Computed values

Crystal  Symmetry  Case  Functional  Remark  Smallest-magnitude principal value of the ¹⁷⁷Hf hyperfine tensor [MHz]  Intermediate-magnitude principal value of the ¹⁷⁷Hf hyperfine tensor [MHz]  Largest-magnitude principal value of the ¹⁷⁷Hf hyperfine tensor [MHz]
monoclinic HfO2  -  (Ti_Hf + C_O) complex, charge -1, spin 1/2, on the O site with 4 Hf at a mean 2.20 Å, about C1 symmetry, nucleus: Hf with 6 O at 2.03 to 2.28 Å and 1 C at 2.25 Å, 2.25 Å from the atom with the most spin  HSE06  hardly checked against measurements for such a metal; this charge is never the stable one; the isotropic part lacks core polarization  24.6  26.6  38.9
ordered Hf0.5Zr0.5O2  Pc  (Y_Hf + W_Hf) complex, polar orthorhombic phase, Hf and Zr in alternate (001) planes, charge 0, spin 1/2, about C1 symmetry, nucleus: Hf with 7 O at 2.08 to 2.22 Å, 3.75 Å from the atom with the most spin  HSE06  hardly checked against measurements for such a metal; the isotropic part lacks core polarization  1.32  1.43  2.12